Simulation summary

* MgZrAuZn in F-43m, 197Au Mössbauer spectrum: r2SCAN Au quadrupole splitting 0.00 mm/s
* PuSn₃ intermetallic in Pm3̄m, tin-119 Mössbauer spectra: r2SCAN Sn quadrupole splitting -1.49 mm/s, electric field gradient (EFG) Vzz at tin nuclei 18.0 ×10²¹ V/m²
* MgAgAu₂ intermetallic in Fm3̄m, gold-197 Mössbauer spectra: r2SCAN Au quadrupole splitting 0.00 mm/s
* Zr₆RhAu intermetallic in Pm3̄, gold-197 Mössbauer spectra: r2SCAN Au quadrupole splitting 0.00 mm/s
* AuCl₆Fr₂Sb in Fm3̄m, gold-197 Mössbauer spectra: r2SCAN+rVV10 Au quadrupole splitting 0.00 mm/s
* chromium tin telluride (CrSnTe₄) in Imma, tin-119 Mössbauer spectra: r2SCAN+rVV10 Sn quadrupole splitting 0.35 mm/s
* ScMgAuGa intermetallic in F4̄3m, gold-197 Mössbauer spectra: r2SCAN Au quadrupole splitting 0.00 mm/s
* PdAgAuIn intermetallic in F4̄3m, gold-197 Mössbauer spectra: r2SCAN Au quadrupole splitting 0.00 mm/s
* LaAgAuIn intermetallic in F4̄3m, gold-197 Mössbauer spectra: r2SCAN Au quadrupole splitting 0.00 mm/s
* CaLaAgAu intermetallic in F4̄3m, gold-197 Mössbauer spectra: r2SCAN Au quadrupole splitting 0.00 mm/s
* MgHfPdAu intermetallic in F4̄3m, gold-197 Mössbauer spectra: r2SCAN Au quadrupole splitting 0.00 mm/s
* Sc₄AuAl₁₂ intermetallic in Im3̄m, gold-197 Mössbauer spectra: r2SCAN Au quadrupole splitting 0.00 mm/s
* CaScAgAu intermetallic in F4̄3m, gold-197 Mössbauer spectra: r2SCAN Au quadrupole splitting 0.00 mm/s
* AuBi₂ intermetallic in Fm3̄m, gold-197 Mössbauer spectra: r2SCAN+rVV10 Au quadrupole splitting 0.00 mm/s
* MnAuZn₂ intermetallic in Fm3̄m, gold-197 Mössbauer spectra: r2SCAN Au quadrupole splitting 0.00 mm/s
* YMgPtAu intermetallic in F4̄3m, gold-197 Mössbauer spectra: r2SCAN Au quadrupole splitting 0.00 mm/s